Crystal	Symmetry	System	Functional	Work function [eV]
Pd$_{8}$Cu$_{2}$In	C2/m, monoclinic	(100) face, 13.2 Å film	r2SCAN meta-GGA	4.76